Formula; Space group; Case; Theory; Remark; Result
Ti3MoGa2; No. 65; (100) surface, 4.3 Å slab; DFT (r2SCAN); -; "mean distance to the nearest neighbour 2.640 Å; distance between the film's outermost nuclei 2.483 Å; shortest distance between two atoms 2.482 Å"
In2Ti2O7; C2/m; -; DFT-PBEsol; without LO-TO splitting; highest zone-center phonon frequency 865 cm⁻¹